DFT results

compound; symmetry; system; theory; remark; result; measured
orthorhombic GaIn₂As₃; No. 63; external pressure of 6 GPa; AM05; -; volume per atom 20 Å^3/atom; -
hexagonal YGaSn; No. 189; -; PBEsol; -; "D_calc 6.807 g/cm^3; mean nearest-neighbor separation 2.769 Å; lattice parameter a 7.471 Å; c-axis length 4.199 Å; mean distance between the tin site and the 4 closest atoms 2.838 Å"; -
rhombohedral La₂GeI₂; No. 166; -; r2SCAN+D3(BJ); -; average electron effective mass 0.46 m₀; -
monoclinic Ti₄W₃IrSi₈; No. 6; +1% [010] uniaxial strain; PBEsol; -; "D(E) averaged from about 0.4 eV below to about 0.4 eV above E_F 0.616 states/eV per atom; energy relative to the unstrained structure 0.585 meV/atom; uniaxial stress σ (positive in tension) 1.476 GPa"; -
tetragonal IrCoAl₂; No. 123; -; PBE; -; E_f -0.7 eV/atom; -
trigonal ZrSnTe₄; No. 164; -; r2SCAN+D3(BJ); -; calculated E_gap 0.0 eV; -
tetragonal In₃SbP₂; No. 119; -1% isotropic strain within the (110) plane; WC; -; "energy relative to the unstrained structure 1.197 meV/atom; average of the two in-plane principal stresses (tension taken as positive) -0.718 GPa"; -
tetragonal HfZrCrN₃; No. 107; -; MACE-MPA-0 (machine-learned potential); -; E_f -1.3 eV/atom; -
tetragonal Ge₂ZrTiO₆; No. 99; -; r²SCAN; doubtful: it includes the strain energy of another functional's geometry; E_f -2.4 eV/atom; -
orthorhombic VTiSi₂; No. 47; -; LDA; -; E_f -0.5 eV/atom; -
CdI₂ (cadmium iodide); -; nanosheet, ε_biax = +4% in plane; PBEsol; without LO-TO splitting; highest phonon wavenumber at q = 0 (without LO–TO splitting) 134 cm-1; -
monoclinic Si (silicon); No. 12; +3.6% [100] uniaxial strain; GFN1-xTB (tight binding); -; "hole effective mass m_h* harmonically averaged over directions 0.364 m₀; energy relative to the unstrained structure 8.319 meV/atom; uniaxial stress σ (positive in tension) 3.245 GPa"; unstrained Si (Fd-3m): hole mass 0.537 m_e
LaAgPb5; P4/mmm; +1.5% biaxial strain in the (001) plane; r²SCAN; -; D(E) averaged from about 0.2 eV below to about 0.2 eV above E_F 0.414 states/eV per atom; -
trigonal Zn₂SSe; No. 156; -; PBE; -; lowest zone-centre optic mode frequency (negative when imaginary) 59.33 cm-1; -
Ruddlesden-Popper Sr₂ZrO₄; No. 139; (001) in-plane biaxial strain of +2.4%, no out-of-plane cell relaxation; r²SCAN; doubtful; average electron effective mass 0.57 m₀; -
Sc2AlN3; Immm; +1% biaxial strain in the (001) plane, other dimensions held; PBEsol; doubtful; average electron effective mass 0.30 m₀; -
rhombohedral Y₂Ga₃Al₂N₇; No. 160; -; PBEsol; -; average electron effective mass 0.40 m₀; -
GeTe; F-43m; -; PET-OMat-S (machine-learned potential); doubtful: it includes the strain energy of another functional's geometry; total energy with respect to the NaCl-type structure 243.1 meV/atom; -
tetragonal LuAgS₂; No. 141; -; PBEsol; -; hole effective mass m_h* harmonically averaged over directions 0.451 m₀; -
hexagonal RhCo; No. 187; +2.4% isotropic strain within the (101̄0) plane; PBEsol; -; magnetization M 1.2 μB/atom; -
zinc-blende aluminum antimonide; -; -; PET-OMAD-S (machine-learned potential); -; "Vickers hardness H_V from an empirical formula 4.440 GPa; longitudinal sound velocity v_l (polycrystalline) 4.525 km/s; S-wave velocity of the polycrystalline material 2.634 km/s; Debye temperature from elastic constants 282.7 K"; Knoop hardness 413 kgf/mm² (zincblende, 300 K), longitudinal speed of sound 4.91 km/s, transverse speed of sound 2.84 km/s, Debye temperature 292 K (zincblende, 300 K)
HfScW2Mo2; Imm2; -; PBEsol; -; volume per atom 18 Å^3/atom; -
tetragonal Ni₂Cu₃Al₃; No. 99; external pressure of 5 GPa; PBEsol; -; volume per atom 12 Å^3/atom; -
trigonal W₄Se₃Te₅; No. 156; -; rSCAN; doubtful: it includes the strain energy of another functional's geometry; E_f -0.3 eV/atom; -